Computed values

chd adsorbed on Ru(0001) precovered with 3.1 Me-amd per nm², 1.59 nm² cell, Me-amd: N,N'-dimethylacetamidinate, chd: 1,3-cyclohexadiene
functional: rev-vdW-DF2
longest C-C bond length within the adsorbate: 1.53 Å

amorphous oxide of In and Zn in the atomic ratio 5:1, O atom (bonded to 4 In at 2.10 to 2.42 Å), pristine, quenched model 5
functional: HSE06 on r2SCAN geometries
remark: such values missed their lab check; a learned potential made the glass
quadrupole coupling C_Q of ¹⁷O: 2.61 MHz

N_O-F complex near the a-Al2O3/a-InGaZnO4 interface, at a depth of 2.5 Å in amorphous InGaZnO4 from interface 1
functional: r2SCAN meta-GGA
remark: one site in one model; includes a wider rearrangement of the stack; an unsure charge correction; not checked against measurements
binding energy (positive if bound) relative to interstitial F 6.3 Å into the amorphous InGaZnO4 (Fermi level at the VBM of amorphous InGaZnO4): 0.44 eV
binding energy (positive if bound) relative to interstitial F 6.3 Å into the amorphous InGaZnO4 (Fermi level at mid-gap of amorphous InGaZnO4): 0.44 eV
binding energy (positive if bound) relative to interstitial F 6.3 Å into the amorphous InGaZnO4 (Fermi level at the CBM of amorphous InGaZnO4): 0.35 eV

hydroxylated α-Al2O3(0001), with 15.3 bridging OH per nm², O atom (in a molecule with no bond to the surface; bonded to C and Ir; one of 6 alike) of intact adsorbed Ir(acac)3, coverage 0.73 per nm²
functional: HSE06 ΔSCF on r2SCAN+rVV10 geometries
remark: its lab check passed, but had no case like this
core-level O 1s binding energy (from the vacuum level of the adsorbate-free surface, calibrated to one measured line): 536.49 eV
core-level O 1s binding-energy shift (relative to the substrate's own line): 2.33 eV